Formula; Symmetry; System; measured; Functional; Remark; Result
In5GaN6; No. 157; (10-10) face, 10.4 Å film; -; DFT-r2SCAN; -; ionization potential (IP) 5.35 eV
CaIn; No. 139; -; -; PET-OMat-S (machine-learned potential); -; E_f -0.49 eV atom⁻¹
Ag2In5; No. 12; (001) face, 21.3 Å film; -; DFT-PBEsol; -; calculated E_gap 0.00 eV
GaAl5P5As; No. 8; -; -; PET-MAD-S 1.6 (machine-learned potential); -; E_f -0.68 eV atom⁻¹
Y4PN3; No. 221; -; -; DFT-PBE; -; average volume per atom 16.9 Å^3/atom
TiV2WO10; No. 31; -; -; DFT-r2SCAN; -; average volume per atom 15.5 Å^3/atom
ordered AlAs0.5Sb0.5; No. 160; (11-20) face, 10.6 Å film; -; DFT-HSE06; -; EA 4.26 eV
matlockite-type BaHCl; -; (100) face, 10.9 Å film; -; HSE06@PBE; -; EA 0.95 eV
NbWSi4; No. 65; neutral antisite niobium on the tungsten sublattice, 36-atom cell; -; DFT-r2SCAN; -; "average outward displacement of the defect's nearest neighbors 0.020 Å; largest host-atom relaxation distance 0.023 Å"
TiNbCN; No. 160; -; -; DFT-PBE; -; D(E) averaged from about 0.4 eV below to about 0.4 eV above E_F 0.340 states/eV per atom
MoReS4; No. 8; 2D sheet, 2 layers; -; vdW-DF-cx; -; energy of cleavage 0.47 J/m²
fcc Ru; -; iron substitutional, 1 in 27; -; DFT-PBEsol; -; "D(E) averaged from about 0.4 eV below to about 0.4 eV above E_F 1.034 states/eV per atom; degree of spin polarisation around E_F -2.09 %; M_tot per cell 1.26 μ_B; max. atomic spin moment m_s 1.833 μ_B"
Sn2CSi5; No. 35; neutral vacancy on the silicon sublattice (site 1 of 3), 32-atom cell; -; vdW-DF-cx; -; calculated energy of the lowest unoccupied state relative to the highest occupied state 0.000 eV
Ga3PAs2; No. 156; -; -; DFT-HSE06; -; "calculated widest DOS gap near the Fermi level E_F 1.827 eV; calculated energy of the lowest unoccupied state relative to the highest occupied state 1.827 eV"
MgCaCl4; No. 10; 2D sheet, 2 layers; -; PBE+D3(BJ); -; ionization potential (IP) 8.08 eV
YTaCl8; No. 3; -; -; PET-OMat-S+D3(BJ) (machine-learned potential); -; compression modulus 11 GPa
Bi3Se4; No. 166; -; -; PBE+D3(BJ); doubtful; D(E) averaged from about 0.4 eV below to about 0.4 eV above E_F 0.351 states/eV per atom
α-cristobalite SiO2; -; -; a = 4.96, c = 6.94 Å (α-cristobalite); DFT-PBEsol; -; "unit-cell edge length a 5.031 Å; c-axis lattice parameter 7.015 Å"
K3P; No. 194; -; -; DFT-PBE; -; average volume per atom 35.7 Å^3/atom
W2SSe2Te; No. 156; -; -; DFT-HSE06; -; "calculated widest DOS gap near the Fermi level E_F 0.506 eV; calculated energy of the lowest unoccupied state relative to the highest occupied state 0.506 eV"
GeBiSbTe4; No. 160; 2D sheet, 1 layer; -; r²SCAN+rVV10; doubtful; EA 4.16 eV
ScGeSbTe4; No. 160; -; -; rev-vdW-DF2; -; average volume per atom 30.0 Å^3/atom
Cd2Zn4S3TeSe2; No. 8; -; -; PBEsol0; doubtful: it includes the strain energy of another functional's geometry; excess enthalpy over a mechanical mixture of Cm Cd2Zn4S3Te3 and Cm Cd2Zn4S3Se3 15.27 meV/atom
SnBi; Cmce; -; -; MACE-MPA-0 (machine-learned potential); -; average volume per atom 30.2 Å^3/atom